Computed values

r²SCAN predicts that CsGa<sub>2</sub>H<sub>8</sub>K (space group R-3, #148) has a m<sub>e</sub>* of 0.64 mₑ.
r2SCAN+rVV10 gives C<sub>3</sub>H<sub>6</sub>N<sub>6</sub>O<sub>5</sub> (space group P2<sub>1</sub>/c, #14) a per-atom electron population of the occupied C(2p) states of 1.9, a C 2p-band center vs. VBM (occupied states) of -5.28 eV, a per-atom electron population of the occupied H(1s) states of 0.5, a H 1s-band center vs. VBM (occupied states) of -7.73 eV, a per-atom electron population of the occupied O(2p) states of 4.3 and an O 2p-band center vs. VBM (occupied states) of -4.00 eV.
r²SCAN gives Au<sub>4</sub>Ca<sub>3</sub>La (space group Im-3m, #229) an average interband ε₂ between 800 and 2500 nm of 18.
r2SCAN+rVV10 gives AlSbSe<sub>5</sub>Sr<sub>2</sub> (space group Cmc2<sub>1</sub>, #36) a nearest-neighbour bond length d(Al–Se) of 2.34 Å, a nearest-neighbour bond length d(Sb–Se) of 2.63 Å and a nearest-neighbour bond length d(Sr–Se) of 3.11 Å.